According to HSE06, Ni8SnGe (C2/m) has an enthalpy of formation of 0.11 eV atom⁻¹. According to rev-vdW-DF2, Fr2BaPbF6 (R3) (remark: doubtful: it includes the strain energy of another functional's geometry) has an enthalpy of formation of -3.03 eV atom⁻¹. At the LDA level, ZnHOF (R3m) (R3m before relaxation) (remark: doubtful: it includes the strain energy of another functional's geometry) shows an enthalpy of formation of -1.89 eV atom⁻¹. At the r2SCAN+D3(BJ) level, Ba2CuZn (R3m) shows an enthalpy of formation of -0.07 eV atom⁻¹. At the r²SCAN level, RuZr4 (I4/m) shows an enthalpy of formation of -0.28 eV atom⁻¹. At the rVV10 level, GaBr2I (P-1) shows an enthalpy of formation of -0.98 eV atom⁻¹. According to PET-OMat-S (machine-learned potential), AlTi3B (Pm-3m) has an enthalpy of formation of -0.40 eV atom⁻¹. According to LDA, In2GaAsBi2 (I-4m2) has an enthalpy of formation of -0.04 eV atom⁻¹. At the GGA-PBEsol level, ScSb2O4Cl (P4/mmm) shows an enthalpy of formation of -2.08 eV atom⁻¹. According to r2SCAN-L, Ta3ZnB8 (P6/mmm) (remark: doubtful: it includes the strain energy of another functional's geometry) has an enthalpy of formation of -0.38 eV atom⁻¹. At the LDA level, NbHf3C2N2 (Cmmm) shows an enthalpy of formation of -1.49 eV atom⁻¹. At the HSE06 level, SnBiSbTe4 (R3m) (remark: doubtful: it includes the strain energy of another functional's geometry) shows an enthalpy of formation of -0.21 eV atom⁻¹.